Simulation summary

formula, symmetry, system, functional, remark, result
InGaZnO4 (R3m) with W on 6.25% of the In sites (7.7×10²⁰ cm⁻³), -, "crystal with Ga and Zn in separate layers, periodic array of neutral dopants, at the undoped r2SCAN lattice, site symmetry 3m, no spin-orbit coupling", TASK on r2SCAN geometries, "not checked against measurements; dopant states pin the Fermi level, so the carrier count is an estimate", "band velocity relative to the undoped band's (corrected for the array's band folding, conduction band, at the level that 0.5 electrons per dopant would reach) 0.96; spectral weight kept by the unfolded band (conduction band, at the level that 0.5 electrons per dopant would reach) 92 %; share of the band on W (conduction band, at the level that 0.5 electrons per dopant would reach) 5.6 %; share of the band on the replaced atom before doping (conduction band, at the level that 0.5 electrons per dopant would reach) 1.7 %"
gas-phase dissociative electron attachment e⁻ + SiMe2Cl → SiMe2 + Cl⁻, -, -, CCSD(T)//ωB97X-D3(BJ), not checked against measurements, thermochemical threshold Eth(0 K) 0.20 eV
oxidative addition reaction Ni(CO)₃ + SiH₄ → NiH(SiH₃)(CO)₃ in the gas phase, -, -, ωB97X-D3(BJ), "a species has a lower, rearranged form", entropy change of the reaction at 298 K and 1 bar -143.5 J/(mol K); ZPE correction to ΔH_rxn 6.5 kJ mol⁻¹
formation of [Au(C₂H₇NO)(H₂O)]⁺ from [Au(H₂O)₂]⁺ and C₂H₇NO in aqueous solution with release of H₂O, -, "ligand, in any protonation state: ethanolamine", PBE0-D3(BJ)/SMD//B3LYP-D4 with no outer waters, the same calculation in ωB97M-V/SMD missed its lab check; the method's mean absolute error on like measurements is 8.8 log units, log K for binding at 25 °C 15.4
a-InGaZnO (In:Ga:Zn = 1:2:1), -, "Ga atom (neighbours O at 1.81, 1.83 and 1.92 Å; H at 1.58 Å; nearest metal Zn at 2.78 Å; 1.58 Å from the defect) at an O vacancy holding two H (charge +2; as one H on metal and a hydroxyl; the missing O was bonded to 1 In, 2 Ga and 1 Zn; nearest metals Ga at 1.7 Å, Ga at 2.2 Å, In at 2.4 Å, Zn at 2.5 Å and Zn at 3.6 Å)", LAK ΔSCF on r2SCAN geometries, "not checked against measurements; a learned potential made the glass; without the cell's charged background, about 0.2 eV higher per unit of positive charge", ΔBE(Ga 2p) relative to the Ga mean in the defect-free film -0.19 eV
gas-phase reaction Sn(OEt)4 + H2S → Sn(OEt)3(SH) + EtOH, -, -, r2SCAN-D4//PBE0-D3(BJ), not checked against measurements; the barrier from the reactants' complex may be much higher, "one-step enthalpic barrier at 298 K, measured from the isolated reactants -15.9 kJ mol⁻¹"
bare Ru(0001), -, "Hf atom (bonded to 4 I, and to 3 Ru of the surface) of intact adsorbed HfI4, coverage 0.99 per nm²", r2SCAN+rVV10, "partly dissociated, with a bond stretched by over 18%", shortest Hf-I bond distance 3.06 Å; distance from Hf to its farthest bonded I neighbor 3.17 Å; min. Hf-Ru bond length (to surface) 2.43 Å; longest Hf–Ru bond length to the surface 2.76 Å; vertical position with respect to the top non-H surface atom prior to adsorption 2.0 Å
gas-phase dissociative electron attachment e⁻ + YMe → Y + CH3⁻, -, -, r2SCAN-D4//ωB97X-D3(BJ), not checked against measurements; an atom's spin-orbit lowering may be too small, thermochemical threshold Eth(0 K) 2.61 eV
Sr-Ti co-doped wurtzite AlN with 25% Sr and 25% Ti on the cation sites, -, "fully relaxed, single Al₂₄Sr₁₂Ti₁₂N₄₈ SQS, single domain", LDA, not checked against measurements, elastic stiffness C11 223 GPa; elastic stiffness C12 126 GPa; elastic stiffness C13 100 GPa; elastic stiffness C33 180 GPa; elastic stiffness C44 67 GPa
bixbyite indium oxide, -, "defect pair of a C-on-O substitution and a C-on-O substitution, charge +4, C1 symmetry, local vibrational mode: the 3rd highest of 6 found about its light atoms", RPBE at r2SCAN's lattice, "its lab check passed, but had no case like this; further local modes may be missing", harmonic wavenumber 961 cm^-1
gas-phase dissociation GeHMeCl → GeHCl + CH3, -, -, CCSD(T)//ωB97X-D3(BJ), not checked against measurements, BDE at 0 K 1.75 eV
a-InGaZnO (In:Ga:Zn = 3:2:1), -, "In atom (bonded to 6 O; 3.83 Å from the defect) at an O vacancy holding one H (charge +1; as H on metal; the missing O was bonded to 2 In and 2 Ga; nearest metals In at 2.0 Å, Ga at 2.3 Å, In at 2.3 Å, Ga at 2.4 Å and In at 2.9 Å)", LAK on r2SCAN geometries, "such values missed their lab check, which had only other elements; a learned potential made the glass; the sign means little, as η is near 1", nuclear quadrupole interaction constant C_Q(¹¹⁵In) -334 MHz
"fluorinated monoclinic HfO2(-111), with 18.3 F per nm²", -, "one impact of a neutral 25 eV F atom, incident along the normal, on a line that passes 1.14 Å from F 1.0 Å above the top and 1.30 Å from Hf 0.5 Å below the top, slab at 0 K, depths below the host's highest atom, negative above it", r2SCAN molecular dynamics, "one trajectory, not a mean", slab kinetic energy at 26.7 fs 4.25 eV; slab kinetic energy at 32.2 fs 5.29 eV; slab kinetic energy at 39.6 fs 8.49 eV; slab kinetic energy at 93.7 fs 8.93 eV; slab kinetic energy at 177.8 fs 10.21 eV; slab kinetic energy at 239.6 fs 8.69 eV
gaseous PH2(tBu)⁺, -, "doublet, cation of: (tert-butyl)phosphine", ωB97X-D3(BJ), -, ZPVE 3.802 eV
non-crystalline Ga₂O₃, -, "O atom (neighbours Ga at 1.86 Å (which has 4 O), Ga at 1.93 Å (3 O), Ga at 1.96 Å (6 O); 3.17 Å from the defect) at interstitial H (charge 0; as a hydroxyl; nearest metals Ga at 2.4 Å, Ga at 2.6 Å, Ga at 2.6 Å, Ga at 3.2 Å and Ga at 3.2 Å)", LAK on r2SCAN geometries, not checked against measurements; a learned potential made the glass; this form is never the stable one in HSE06, isotropic hyperfine interaction constant of the ¹⁷O nucleus -124 MHz; ¹⁷O hyperfine tensor eigenvalue closest to zero -113 MHz; intermediate-magnitude ¹⁷O A-tensor principal component -113 MHz; largest-magnitude principal component of the oxygen-17 hyperfine interaction -145 MHz
oxygen-deficient Y-doped rutile TiO₂ (2 Ti-site Y and 1 O vacancy in 8 f.u.), -, "lowest-energy configuration found, (110) film under -2% biaxial strain, space group P1, ideal rutile axes with a ≤ b, single domain, constant strain, 0 K", LDA, "the same calculation in r2SCAN+rVV10 missed its lab check; for one orientation of the dopants; the cell is polar, so this may be a frozen ferroelectric's response; undoped rutile TiO2 comes out much too soft", out-of-plane dielectric constant between fields of ±1 MV/cm 15.5; out-of-plane polarization change ΔP⊥ under a field of 1 MV/cm applied in the stiffer sense 1.28 μC/cm²; out-of-plane energy storage density at 1 MV/cm (stiffer polarity) 0.64 J/cm³
SiCl₃F* ⟶ SiCl₂F* + Cl* at the Si-terminated (011) facet of PtSi (lattice constants b < a < c), -, -, harmonic transition-state theory on rev-vdW-DF2, this method missed its lab check on barriers, "log10 of the rate constant of the forward reaction in s⁻¹ at 200 °C 7.8; log10 of the rate constant of the forward reaction in s⁻¹ at 300 °C 8.6; log10 of the rate constant of the forward reaction in s⁻¹ at 400 °C 9.1; log10 kb (s⁻¹ per site, unit coverages) at 300 °C -3.4; log₁₀ of the surface reaction probability per collision from the gas phase at 300 °C -4.6"
elementary step CH₂CHCCH₂* + O* → CH₂CCHCH* + OH* on Ir(111), -, -, harmonic transition-state theory on rev-vdW-DF2, this method missed its lab check on barriers, "log10 of the site-normalized forward rate constant in s⁻¹ at unit coverages, 200 °C -0.6; log10 of the site-normalized forward rate constant in s⁻¹ at unit coverages, 300 °C 1.9; log10 of the site-normalized forward rate constant in s⁻¹ at unit coverages, 400 °C 3.6; log10 kb (s⁻¹ per site, unit coverages) at 300 °C 4.1"
RuO2 adsorbed on Al-terminated RuAl(100), -, -, rev-vdW-DF2, this method missed its lab check, "ΔE_ads (negative for stable adsorption) -6.31 eV; energy of formation from Ru(s), H₂O(g) and H₂(g) -0.28 eV"
"(0001) face of alpha-phase Al₂O₃, fluorinated to 15.3 bridging F per nm²", -, "N atom (in NH; bonded to H, and to F and 2 Al of the surface) of reacted NH (turned into FHN (with F from the slab, on Al)), coverage = 0.73/nm2", PBEsol ΔSCF on r2SCAN+rVV10 geometries, "its lab check passed, but had no case like this; other products may be lower", nitrogen 1s ionisation energy referred to the adsorbate-free surface's vacuum level after calibration against a single measured line 406.82 eV
alpha-titanium, P6₃/mmc, "(10-10)-oriented single crystal, current in the (10-10) plane at 90° to [-12-10], completely diffuse boundary scattering at the surfaces", PBEsol + a Boltzmann size-effect model, the lattice has imaginary phonons at 295 K in one or more functionals, resistivity at 295 K for a film thickness of 5 nm 58.6 μΩ cm; resistivity at 295 K for a film thickness of 10 nm 52.8 μΩ cm; resistivity at 295 K for a film thickness of 20 nm 49.9 μΩ cm
isolated neutral Ar–La diatomic system, -, "lowest electronic state found, relative to the separated-atom limit", scalar-relativistic LDA, not checked against measurements, pair interaction energy at an interatomic distance of 0.25 Å 10348.5 eV; pair interaction energy at an interatomic distance of 0.3 Å 6716.4 eV; pair interaction energy at an interatomic distance of 0.35 Å 4520.2 eV; pair interaction energy at an interatomic distance of 0.4 Å 3174.6 eV; pair interaction energy at an interatomic distance of 0.45 Å 2310.4 eV; pair interaction energy at an interatomic distance of 0.5 Å 1721.6 eV
amorphous In-Zn oxide (In:Zn = 1:3), -, "O atom (bonded to 4 Zn; 3.80 Å from the defect) at interstitial H (charge -1; as a hydroxyl; nearest metals Zn at 2.0 Å, Zn at 2.2 Å, Zn at 2.6 Å, In at 2.6 Å and Zn at 2.7 Å)", HSE06 on r2SCAN geometries, "such values missed their lab check; a learned potential made the glass; it may ionize in a larger cell; metals trap two of the electrons, and in HSE06 such forms are almost never as stable as charge +1", nuclear quadrupole coupling constant C_Q of ¹⁷O 2.01 MHz
AlH + H₂O dissociation channel of the isolated AlH(OH₂) molecule, -, -, B2GP-PLYP-D3(BJ)//ωB97X-D3(BJ), not checked against measurements; a structure keeps a stray imaginary mode, BDE at 0 K 0.35 eV
antipolar o-ZrO₂ (Pbca) with Ti substituted at 6.25% of the cation sites, -, "polar-phase (001) in-plane lattice, ε∥ = -3%, this phase in its lowest-energy epitaxial orientation, single quasirandom Zr₃₀Ti₂O₆₄ supercell", r2SCAN+rVV10, -, ECN of Ti 6.4; average bond distance of Ti to its bonded neighbors 2.039 Å; ECN of Zr 6.8; average bond distance of Zr to its bonded neighbors 2.141 Å; ECN of O 3.4; average bond distance of O to its bonded neighbors 2.130 Å
decomposition of SiCl₂N(CH₃)₂* into SiClN(CH₃)₂* and Cl* over Si/Ti-terminated TiSi₂(131) in the C54 phase (lattice constants ordered a < b < c), -, -, optB88-vdW//rev-vdW-DF2, the same calculation in rev-vdW-DF2 missed its lab check; a reactant or product has no intact minimum, forward activation barrier from the adsorbed reactant 0.01 eV
zincblende Si₀.₅Ge₀.₅, F-43m, "vanadium interstitial, ordered alloy, total magnetic moment 3 μB for q = +2 and 4 μB for q = +1", r2SCAN, -, "ΔQ (+2/+1) 0.44 amu^½ Å; max. atomic displacement, +2/+1 0.01 Å"
Ga(C₂H₅)₃···OH pre-reaction complex for gas-phase abstraction leading to Ga(CH₃CH)(C₂H₅)₂ + H₂O, -, S = 1/2, ωB97X-D3(BJ), -, carbon–hydrogen distance for the bond that the reaction cleaves 1.10 Å; C-H MBO (bond broken on reaction) 0.93; O–H distance (bond formed in the reaction) 3.12 Å; Mayer bond order of the new O–H bond made by the reaction 0.00
D022 tantalum trialuminide, -, -, optB88-vdW//rev-vdW-DF2, not checked against measurements, free energy of formation at 200 °C from harmonic phonons -0.283 eV atom⁻¹; free energy of formation at 300 °C from harmonic phonons -0.275 eV atom⁻¹; free energy of formation at 400 °C from harmonic phonons -0.268 eV atom⁻¹
orthorhombic Pca2_1 ZrO₂ with Gd and Ge on 6.25% and 3.12% of the cation sites and compensating V_O on 1.56% of the O sites, -, "fully relaxed, one Zr₂₉Gd₂GeO₆₃ special quasirandom structure (SQS), single-domain, x_1 along the long axis and x_3 along P, with P referenced to fluorite", r2SCAN+rVV10, not checked against measurements, piezoelectric stress coefficient e31 -0.87 C/m²; piezoelectric stress coefficient e32 -1.58 C/m²; piezoelectric stress coefficient e15 0.10 C/m²; piezoelectric stress coefficient e24 0.84 C/m²
atomic P on the Al-terminated θ-CuAl2(001) surface, -, "P at its most stable site, 1.4 atoms/nm²", BEEF-vdW on rescaled rev-vdW-DF2 geometries, the same calculation in rev-vdW-DF2 missed its lab check on pure metals, P adsorbate formation energy relative to PH₃(g) less 3/2 H₂(g) (negative means exothermic) -1.41 eV
amorphous ternary oxide containing indium and zinc in a mole ratio of 1 to 2, -, "In atom (neighbours O at 2.09, 2.13, 2.16, 2.20 and 2.21 Å; nearest metal Zn at 3.14 Å; 2.42 Å from the defect) at an O vacancy (charge +1; the missing O was bonded to 3 In and 2 Zn; nearest metals Zn at 1.8 Å, In at 2.2 Å, In at 2.4 Å, Zn at 2.5 Å and In at 2.7 Å)", HSE06 on r2SCAN geometries, a learned potential made the glass; it may ionize in a larger cell; this form is never the stable one in HSE06, local s spin magnetization inside the PAW sphere 0.004 electrons; p-electron spin moment of the atom within its PAW sphere 0.001 electrons; atomic d spin population ρd within the PAW radius 0.002 electrons